Calculated properties

Formula	Space group	Case	Functional	Result
CaAuMnSi2	I-4m2	-	r²SCAN	energy of formation -0.5 eV/atom
nickel monoaluminide	P3m1, No. 156	-	LDA	density of states within about 0.2 eV of the Fermi level 0.580 states/eV per atom
SnSi4Ge2C	Pm, No. 6	+2% biaxial strain in the (001) plane	HSE06	lowest optical phonon at the zone centre (negative if imaginary) 59.23 cm⁻¹
K2NaYI6	R3	-	r²SCAN	lattice constant a 8.443 Å; lattice constant c 21.27 Å; density 3.610 g/cm³; mean distance to the nearest neighbour 3.148 Å